Computed values

formula  space group  case  functional  remark  ⁷⁵As principal hyperfine coupling constant of smallest magnitude [MHz]  ⁷⁵As principal hyperfine coupling constant of intermediate magnitude [MHz]  ⁷⁵As hyperfine principal component Azz (largest in magnitude) [MHz]
zinc-blende GaAs  F-43m  Ga on As's site, charge -1, spin 1/2, about C3v symmetry, nucleus: As with 4 Ga at 2.44 to 2.48 Å, 3.95 Å from the atom with the most spin, mean of 3 alike  hybrid DFT (HSE06)  the isotropic part lacks core polarization; in a test radical the isotropic part was over 25% off the all-electron value  25.7  26.6  65.5